At the HSE06 level, Ni3Ag2Co3 (P3m1, #156) shows a calculated band gap of 0.00 eV.

According to MVS, V2HfC (Cmmm, #65) has a density of states within about 0.2 eV of the Fermi level of 0.634 states/eV per atom and a mean Fermi velocity of 3.223 10⁵ m/s.

According to LDA, Co3NCl2I (Pm) has a density of states within about 0.2 eV of the Fermi level of 0.959 states/eV per atom, a spin polarisation near the Fermi level of -45.53 % and a largest spin moment on one atom of 1.480 μB.

At the PET-OMat-S (machine-learned potential) level, Ta4Pt (C2/m) shows an elastic Debye temperature of 247.9 K.

According to LDA, Zn3SnSeTe3 (P4/mmm) (remark: doubtful: it includes the strain energy of another functional's geometry) has a formation energy of -0.16 eV/atom.

According to PBEsol+SOC, CrMn2Ni (Fm-3m) (remark: doubtful) has a magnetic moment of 1.24 μB/atom.

At the OFR2 level, Ru3Ir (Pmmm, #47) shows a formation energy of 0.03 eV/atom.

According to PBEsol, ordered In0.4Al0.6N (R3m, #160) (at a pressure of 15 GPa) has a volume of 11.5 Å³/atom.